formula, symmetry, case, functional, remark, result
Ga5InN5Sb, "P3m1, #156", "phosphorus-on-nitrogen substitution (PN) (site 3 of 5), 1 in every 15 substituted", LDA, -, density of states within about 0.4 eV of the Fermi level 0.128 states/eV per atom
L10 FeNi, "P4/mmm, #123", "vanadium-on-nickel substitution, doped with 25% vanadium", PBEsol, doubtful, density of states within about 0.4 eV of the Fermi level 0.980 states/eV per atom; spin polarisation near the Fermi level -22.81 %; net spin moment of the cell 9.077 μB; largest spin moment on one atom 2.193 μB
Ag7Au4, "P-6m2, #187", -, TM, -, density of states within about 0.4 eV of the Fermi level 0.282 states/eV per atom
FePd3, "P6_3/mmc, #194", "ruthenium-on-iron substitution (RuFe), 1 in every 6 substituted", PBEsol, -, density of states within about 0.4 eV of the Fermi level 0.970 states/eV per atom; spin polarisation near the Fermi level -30.84 %; net spin moment of the cell 23.59 μB; largest spin moment on one atom 3.333 μB
Ta4CuGa, P4/mcc, "Nb substituting for Ta, 1 in 16", r2SCAN+SOC, -, density of states within about 0.4 eV of the Fermi level 0.703 states/eV per atom
Au2BaSn, "R-3m, #166", -, MS-PBEl, -, density of states within about 0.4 eV of the Fermi level 0.451 states/eV per atom
IrRh2Al8, P1, -, PBEsol, -, density of states within about 0.4 eV of the Fermi level 0.337 states/eV per atom
Rh25Zr2, "I4/mmm, #139", middle dopant pair, r2SCAN, -, density of states within about 0.4 eV of the Fermi level 1.242 states/eV per atom
CuIr3, "C2/m, #12", "neutral missing iridium atom (VIr) (next to 4 Cu and 8 Ir), 36-atom simulation cell", r2SCAN+SOC, -, density of states within about 0.4 eV of the Fermi level 0.920 states/eV per atom
Fe2Si7U3, "P2/m, #10", -, r2SCAN, doubtful, density of states within about 0.4 eV of the Fermi level 0.820 states/eV per atom; spin polarisation near the Fermi level 51.68 %; largest spin moment on one atom 2.167 μB
In3Te4, "R-3m, #166", "gallium-on-indium substitution (GaIn) (site 1 of 2), 1 in every 12 substituted", vdW-DF-C09, -, density of states within about 0.4 eV of the Fermi level 0.265 states/eV per atom
In3Ga3S8, Imm2, "neutral S vacancy (site 4 of 4), 28-atom cell", r2SCAN, "doubtful: the average over energy may be far from the value at the Fermi level itself, and can even change the other way", density of states within about 0.4 eV of the Fermi level 0.193 states/eV per atom
C5Ta2WZr2, "C2/m, #12", "titanium-on-zirconium substitution (TiZr), 1 in every 6 substituted", HSE06, -, density of states within about 0.4 eV of the Fermi level 0.179 states/eV per atom
cubic perovskite SrFeO3, Pm-3m, "Ba substituting for Sr, 1 in 7", r2SCAN, -, density of states within about 0.4 eV of the Fermi level 0.161 states/eV per atom; spin polarisation near the Fermi level 16.33 %; net spin moment of the cell 27.59 μB; largest spin moment on one atom 3.361 μB
AlC2Zr3 MAX phase, -, -, LDA, -, density of states within about 0.4 eV of the Fermi level 0.330 states/eV per atom
Mg9AgIn2, P4/mmm, -, HSE06, -, density of states within about 0.4 eV of the Fermi level 0.366 states/eV per atom